{"compound": "monoclinic V2Mg2CuO8", "space_group": "P2_1/c", "method": "r2SCAN+U", "frequency of the lowest-lying optic mode at the zone centre [cm^-1]": 116}
{"compound": "orthorhombic V2CoZn2O8", "space_group": "Cmce", "method": "r2SCAN+U", "frequency of the lowest-lying optic mode at the zone centre [cm^-1]": 105}
{"compound": "rhombohedral FeLa2LiO6", "space_group": "R-3", "method": "r2SCAN", "frequency of the lowest-lying optic mode at the zone centre [cm^-1]": 64}
{"compound": "α-manganese molybdate", "method": "r2SCAN+U", "frequency of the lowest-lying optic mode at the zone centre [cm^-1]": 20}
{"compound": "cubic NiMg3O4", "space_group": "Pm-3m", "method": "r2SCAN+U", "frequency of the lowest-lying optic mode at the zone centre [cm^-1]": 226}
{"compound": "Ag2SiTe2Se", "space_group": "Cmc21", "method": "r2SCAN+rVV10", "frequency of the lowest-lying optic mode at the zone centre [cm^-1]": 20, "highest zone-centre vibrational frequency including the LO shift [cm^-1]": 392, "largest principal static dielectric constant": 13.5}
{"compound": "NiTa2O6", "space_group": "P42/mnm", "method": "r2SCAN+U", "frequency of the lowest-lying optic mode at the zone centre [cm^-1]": 28}
{"compound": "La3InTe6", "space_group": "P21212", "method": "r2SCAN+rVV10", "frequency of the lowest-lying optic mode at the zone centre [cm^-1]": 26, "highest zone-centre vibrational frequency including the LO shift [cm^-1]": 201, "largest principal static dielectric constant": 20.9}
{"compound": "triclinic bismuth nickelate", "method": "r2SCAN+U", "frequency of the lowest-lying optic mode at the zone centre [cm^-1]": 73}
{"compound": "monoclinic AsN9", "space_group": "P2_1/c", "method": "r2SCAN", "frequency of the lowest-lying optic mode at the zone centre [cm^-1]": 25, "highest Γ-point phonon frequency without LO–TO splitting [cm^-1]": 2236}
{"compound": "kagome SnCo", "method": "PBEsol", "frequency of the lowest-lying optic mode at the zone centre [cm^-1]": 82, "highest Γ-point phonon frequency without LO–TO splitting [cm^-1]": 273, "root mean square phonon frequency ω_rms [cm^-1]": 172.3}
{"compound": "orthorhombic Ga4Ca3O9", "space_group": "Cmm2", "method": "r2SCAN+rVV10", "frequency of the lowest-lying optic mode at the zone centre [cm^-1]": 61, "highest zone-centre vibrational frequency including the LO shift [cm^-1]": 798}